Calculated properties

dissociation of adsorbed CCCC into 2 adsorbed C2 on Mo(110) by harmonic transition-state theory on rev-vdW-DF2 (remark: this method missed its lab check on barriers) → 200 °C forward rate constant, log10(k/s⁻¹) 7.3, 300 °C forward rate constant, log10(k/s⁻¹) 8.3, 400 °C forward rate constant, log10(k/s⁻¹) 9.0, base-10 logarithm of the per-site reverse rate constant in s⁻¹ at 300 °C and unit coverages 0.1
the reaction AlCl* + H* → Al* + HCl* on Ru(0001) by harmonic transition-state theory on r2SCAN+rVV10//rev-vdW-DF2 (remark: the same calculation in rev-vdW-DF2 missed its lab check on barriers; no saddle was found on the path) → common logarithm of the rate constant of the forward reaction in s⁻¹ per site, at 200 °C and unit coverages -11.6, common logarithm of the rate constant of the forward reaction in s⁻¹ per site, at 300 °C and unit coverages -7.0, common logarithm of the rate constant of the forward reaction in s⁻¹ per site, at 400 °C and unit coverages -3.8, base-10 logarithm of the per-site reverse rate constant in s⁻¹ at 300 °C and unit coverages 12.2